Task: estimate the DFT (r2SCAN) result for Li4FeSb2 (Cm).
Answer: mean electron mass 3.52 m_e

Task: estimate the r2SCAN+rVV10 result for Cs2CuSbCl6 (Fm-3m).
Answer: mean electron mass 0.38 m_e

Q: What does r2SCAN+rVV10 give for ZnAu2SiSe4 (I-4)?
A: The mean electron mass is 0.07 m_e.

Q: What does r2SCAN+rVV10 give for Cd2SnSe4 (P-42m)?
A: The mean electron mass is 0.18 m_e.

Q: What does DFT (r2SCAN) give for Li5CdO3 (P21/m)?
A: The mean electron mass is 0.89 m_e.

Q: What does r2SCAN+D4 give for GeI2 (R-3m)?
A: The mean electron mass is 0.36 m_e.

Task: estimate the r2SCAN+rVV10 result for InGaSe2 (R3m).
Answer: mean electron mass 0.14 m_e

Task: estimate the DFT (r2SCAN) result for MgZnSn2O6 (R3).
Answer: mean electron mass 0.28 m_e

Q: What does r2SCAN+rVV10 give for Ag3In3Te4I4 (P-4)?
A: The mean electron mass is 0.19 m_e.

Q: What does r2SCAN+rVV10 give for CsYTe2 (R-3m)?
A: The mean electron mass is 0.47 m_e.

Task: estimate the DFT (r2SCAN) result for TlIn3Br4 (Pmm2).
Answer: mean electron mass 0.26 m_e

Q: What does r2SCAN+U give for LaFeO4 (I41/amd)?
A: The mean electron mass is 2.32 m_e.

Q: What does DFT (r2SCAN) give for SrFeAsH (P4/nmm)?
A: The mean electron mass is 0.63 m_e.

Q: What does DFT (r2SCAN) give for MgZnO2 (Pna21)?
A: The mean electron mass is 0.32 m_e.

Q: What does HSE06 with spin-orbit coupling where it matters give for ScHSe (P-6m2)?
A: The mean electron mass is 0.89 m_e.

Task: estimate the r2SCAN+rVV10 result for Li2HfI6 (R-3).
Answer: mean electron mass 2.13 m_e

Q: What does DFT (r2SCAN) give for BaSrTiO4 (I4mm)?
A: The mean electron mass is 0.71 m_e.

Q: What does r2SCAN+rVV10 give for LiTlS (P4/nmm)?
A: The mean electron mass is 0.28 m_e.

Q: What does r2SCAN+rVV10 give for Cs2PbSnBr6 (Fm-3m)?
A: The mean electron mass is 0.25 m_e.

Q: What does r2SCAN+rVV10 give for TlCu2TaS4 (Ama2)?
A: The mean electron mass is 1.35 m_e.

Q: What does DFT (r2SCAN) give for LiTlO (R-3m)?
A: The mean electron mass is 0.38 m_e.

Q: What does r2SCAN+D4 give for Li3Au(OH)2 (Pmmn)?
A: The mean electron mass is 0.52 m_e.

Q: What does DFT (r2SCAN) give for rutile-type zirconia?
A: The mean electron mass is 0.99 m_e.

Task: estimate the r2SCAN+rVV10 result for antifluorite rubidium telluride (Fm-3m).
Answer: mean electron mass 0.32 m_e